Task: estimate the HSE06-D3(BJ)//r2SCAN+rVV10 result for the reaction SnH4(g) → SnH3* + H* (dissociative adsorption) at two neighbouring atoms of a step's edge (bare Si and bare Si) on otherwise H-covered Si(001)-2×1 with unrebonded SB steps (4.73 nm² cell) (remark: not checked against measurements).
Answer: reactant adsorption energy (negative if bound) -0.40 eV and reaction energy from separated reactants to product -2.81 eV